Computed values

When tin [Pm-3m] is calculated with r2SCAN+rVV10, the magnetization M is 0.00 μ_B/atom. We ran DFT (r2SCAN) on CoGa5(BO3)6 [P321] and found that its magnetization M is 0.00 μ_B/atom. We ran r2SCAN+rVV10 on the calcium yttrium fluoride Ca3YF9 [Pm-3m] and found that its magnetization M is 0.00 μ_B/atom. We ran DFT (r2SCAN) on Y2Ru3Ge5 [P4/mnc] and found that its magnetization M is 0.00 μ_B/atom. When Pm31MgN31S [I4mm] is calculated with DFT (r2SCAN) (remark: 4f moments left out), the magnetization M is 0.00 μ_B/atom. When the silver aluminum oxide AgAl2O4 [P2_1/m] is calculated with DFT (r2SCAN), the magnetization M is 0.00 μ_B/atom. When MnZn5In11AlSn6Sb24 [P1] is calculated with r2SCAN+rVV10, the magnetization M is 0.00 μ_B/atom. We ran DFT (r2SCAN) on intermetallic HfBe2 [P6_3/mmc] and found that its magnetization M is 0.00 μ_B/atom. When NaZnInS3 [R3m] is calculated with DFT (r2SCAN), the magnetization M is 0.00 μ_B/atom. We ran DFT (r2SCAN) on angelellite (Fe4O3(AsO4)2) [P-1] and found that its magnetization M is 0.00 μ_B/atom. When Cu2MgAl3PS5 [P-4] is calculated with DFT (r2SCAN), the magnetization M is 0.00 μ_B/atom. We ran HSEsol on Ag16PbMg7Ge8Se32 [P1] and found that its magnetization M is 0.00 μ_B/atom. We ran rev-vdW-DF2 on the potassium lanthanum selenide K2La2Se3 [R-3m] and found that its magnetization M is 0.00 μ_B/atom. We ran hybrid DFT (HSE06) on Cd8GeSi3O16 [C222] and found that its magnetization M is 0.00 μ_B/atom. When intermetallic TiV2Tc2Co [P-3m1] is calculated with DFT (r2SCAN), the magnetization M is 0.23 μ_B/atom. When the potassium scandium iridium oxide K15Sc7Ir8O30 [C2/m] is calculated with hybrid DFT (HSE06), the magnetization M is 0.00 μ_B/atom. When Er6Pd2Pt [P-62m] is calculated with BEEF-vdW (remark: 4f moments left out), the magnetization M is 0.00 μ_B/atom. We ran DFT (PBEsol) on the titanium vanadium silicide TiVSi [P-62m] and found that its magnetization M is 0.16 μ_B/atom. We ran DFT (r2SCAN) on Sc27GeN25 [P4mm] and found that its magnetization M is 0.00 μ_B/atom. We ran vdW-DF-cx on the copper titanium telluride Cu2TiTe4 [P-3m1] and found that its magnetization M is 0.00 μ_B/atom. When the osmium zinc aluminum silicide Os4ZnAl6Si [P2] is calculated with DFT (r2SCAN), the magnetization M is 0.00 μ_B/atom. We ran DFT (r2SCAN) on Cs3CuMgSF4 [P21/m] and found that its magnetization M is 0.00 μ_B/atom. When K4MgAu7 [P-3m1] is calculated with DFT (r2SCAN), the magnetization M is 0.00 μ_B/atom. We ran DFT (r2SCAN) on intermetallic NdMg2Ni [Cmcm] (remark: 4f moments left out) and found that its magnetization M is 0.00 μ_B/atom. When intermetallic La2Pt2In [P4/mbm] is calculated with r2SCAN+rVV10, the magnetization M is 0.00 μ_B/atom. We ran DFT (r2SCAN) on the lithium rhodium oxide LiRh3O6 [Pnma] (remark: the magnetic order is undecided) and found that its magnetization M is 0.00 μ_B/atom. We ran r2SCAN+rVV10 on the gallium titanium vanadium oxide GaTi4VO12 [Pmma] and found that its magnetization M is 0.00 μ_B/atom. When SrLaMgFeO5 [P4mm] is calculated with hybrid DFT (HSE06), the magnetization M is 0.00 μ_B/atom. We ran DFT (r2SCAN) on the strontium zirconium oxide Sr4Zr4O11 [Pm] and found that its magnetization M is 0.00 μ_B/atom. We ran r2SCAN+rVV10 on magnesium germanium nitride [I-42d] and found that its magnetization M is 0.00 μ_B/atom. We ran DFT (r2SCAN) on the lithium cadmium aluminum phosphide LiCdAlP2 [P-4m2] and found that its magnetization M is 0.00 μ_B/atom. We ran r2SCAN+rVV10 on Ca2Pd2Ge [Cmce] and found that its magnetization M is 0.00 μ_B/atom.